In3PdRu2Sc3 (P-62m), (10-10) surface plane, 13.2 Å thick layer by MS-PBEl => density of states N(E) averaged over approximately EF ± 0.2 eV 0.761 states/eV per atom
ordered Ga0.5Al0.5BN2 (P3m1), Pb on the Ga site (site 2 of 2), 25% Pb-doped by DFT-PBEsol (remark: doubtful) => total spin moment ms of the cell 0.248 μB, largest atomic spin magnetic moment 0.059 μB
Pb6S5Te (C2/m) by MACE-MPA-0 (machine-learned potential) => cell volume per atom 28.6 A^3/atom
Ag8Al4Y (C2/m), Zn on the Al site, sublattice concentration 1/8 by DFT-HSE06 => energy of substitution 0.24 eV
Al3As5BIn (R3m), Pb on the In site, sublattice concentration 1/4 by DFT (LDA) (remark: doubtful) => total spin moment ms of the cell 0.008 μB, largest atomic spin magnetic moment 0.001 μB
MgTi4Rh5 (P4/mmm), (110) surface, 4.4 Å film by optB88-vdW => density of states N(E) averaged over approximately EF ± 0.2 eV 0.714 states/eV per atom
Ba2CaAu (R3m) by PET-MAD-S 1.6 (machine-learned potential) => cell volume per atom 47.3 A^3/atom
Bi4La2Rh (P-4m2) by r2SCAN+D3(BJ) => density of states N(E) averaged over approximately EF ± 0.4 eV 0.676 states/eV per atom
AsSr (P-6m2), (11-20) surface plane, 12.0 Å thick layer by optB88-vdW (remark: doubtful) => density of states N(E) averaged over approximately EF ± 0.2 eV 0.272 states/eV per atom
Al4Ni3Pt (I4/mmm), Cd on the Al site, sublattice concentration 1/16 by DFT-r2SCAN => energy of substitution 1.71 eV
As4CdPbSnZn (I-4) by PET-MAD-S 1.6 (machine-learned potential) => elastic tensor component C44 34.15 GPa, maximum phonon frequency at Γ (simulation cell) 220.8 cm⁻¹, excess enthalpy over a mechanical mixture of I-4 CdZnSn2As4 and I-4 CdZnPb2As4 5.885 meV atom⁻¹, ν (Hill average) 0.299, polycrystalline longitudinal elastic wave velocity vl 3.801 km/s, shear sound speed (polycrystalline) 2.035 km/s
C5Ta2Ti2W (R3m), neutral interstitial C, 40-atom host supercell, chemical potentials taken from the elemental phases by optB88-vdW (remark: doubtful: it includes the strain energy of another functional's geometry) => formation enthalpy 5.50 eV
IrRhPt4Al8 (P2/m) by DFT-r2SCAN => ρ 10.13 g/cm³, mean NN distance 2.535 Å, a-axis lattice constant 7.277 Å, b lattice parameter 4.222 Å, c-axis length 7.309 Å, β angle of the conventional unit cell 109.5 deg
AgCl6CuTl2 (I4/mmm), (100) surface plane, 6.9 Å thick layer by DFT (LDA) => electron affinity χ 6.30 eV
Se6Sn2Te (C2/m) by vdW-DF-C09 => cell volume per atom 26.6 A^3/atom
DyNaSe2 (R-3m), (11-20) surface plane, 4.1 Å thick layer by DFT-PBEsol => net spin moment 1.25 Bohr magnetons per atom
ScInS2 (P63/mmc), (11-20) surface, 3.7 Å film by HSEsol => electron affinity χ 3.08 eV
BaCu2Mg (R-3m), (11-20) surface plane, 4.5 Å thick layer by TM => work function Φ 3.00 eV
MgO8V2Zn2 (C2/m) by DFT-HSE06 => Debye characteristic temperature from elastic data 533.6 K
ordered In0.25Ga0.75P0.75As0.25 (R3m), (11-20) surface plane, 9.9 Å thick layer by r2SCAN+D4 => surface energy γ 0.81 J m-2
Al2As2Ga5N5 (Cm) by DFT-r2SCAN => average distance from As to its 4 nearest neighbors 2.352 Å
TiCl2 (titanium(II) chloride) (R3m) by DFT (LDA) => electron effective mass m* 1.25 m₀
Cs2I4Te (I4/mmm), neutral vacant Te site, supercell size: 28 atoms by r2SCAN+D3(BJ)-ATM (remark: doubtful) => total spin moment ms of the cell 2 μB
ZnIn2 (Fm-3m) by DFT-r2SCAN (remark: doubtful) => density of states N(E) averaged over approximately EF ± 0.4 eV 0.295 states/eV per atom
CeFTe (P4/nmm) by DFT-PBEsol => cell volume per atom 21.7 A^3/atom
Ba2CuLiP2 (P-6m2), (11-20) surface plane, 4.3 Å thick layer by r2SCAN+D3(BJ) => surface energy γ 0.73 J m-2
CaCu2Zn2 (I4/mmm) by HSEsol => computed Eg 0.00 eV
Ni2Au3CuSn6 (P-31m), Li substituting for Au (next to 2 Ni and 6 Sn), 1 in 9 by DFT-r2SCAN => a-axis lattice constant 7.176 Å, c-axis length 5.331 Å, mean dopant-site bond length (CN = 8) 2.795 Å, relative change in volume per atom -0.347 %
CuPY (P-6m2), (11-20) surface plane, 7.8 Å thick layer by v2-sregTM => density of states N(E) averaged over approximately EF ± 0.2 eV 0.724 states/eV per atom
Fe4Ge (I4/m), (110) surface plane, 4.4 Å thick layer by DFT-HSE06 => net spin moment 2.48 Bohr magnetons per atom
BaPdTe, (110) film, thickness t ≈ 11 Å (ordered-cell indices) by DFT (LDA) => computed direct band gap 0.567 eV
Cu2RhSe4 (P2/m) by DFT-PBEsol (remark: without LO-TO splitting) => highest optical phonon frequency at Γ 261 cm⁻¹